First-principles data

Q: What does harmonic transition-state theory on rev-vdW-DF2 give for the reaction CHCO* → CH* + CO* on Ru(10-15) (remark: this method missed its lab check on barriers)?
A: The log10 of the forward rate constant in s⁻¹ (200 °C) is 7.5, the log10 of the forward rate constant in s⁻¹ (300 °C) is 8.6, the log10 of the forward rate constant in s⁻¹ (400 °C) is 9.4 and the log10 of the backward rate constant in s⁻¹ (300 °C, per site at unit coverages) is 1.2.